Calculated properties

cubic IrCaSb (space group F-43m, cubic) was studied in r2SCAN with the coupling to phonons, where its γ (r2SCAN) equals 13.21 mJ/(mol K²).

YScS2 (space group R-3m) was studied in r2SCAN with the coupling to phonons, where its γ (r2SCAN) equals 7.93 mJ/(mol K²).

Within r2SCAN with the coupling to phonons, cubic Bi3Ac4Po (space group Pm-3m, cubic) is found to have a γ (r2SCAN) of 6.34 mJ/(mol K²).

Within r2SCAN with the coupling to phonons, tetragonal NbSiAs (space group P4/nmm, tetragonal) is found to have a γ (r2SCAN) of 1.23 mJ/(mol K²).